Simulation summary

| Compound | Space group | System | Theory | Density of states within about 0.2 eV of the Fermi energy [states/eV per atom] |
|---|---|---|---|---|
| (110) MgSc3Zn surface | Cmcm | d_slab = 9.1 Å | EV93 | 1.220 |